Calculated properties

* SbS2 (C2/m), electrons: HSE06 + SOC Seebeck coefficient at 600 K (doping 1e+18 per cm³) -596 μV/K, Seebeck coefficient at 600 K (doping 1e+19 per cm³) -398 μV/K, Seebeck coefficient at 600 K (doping 1e+20 per cm³) -201 μV/K, Seebeck coefficient at 600 K (doping 1e+21 per cm³) -60 μV/K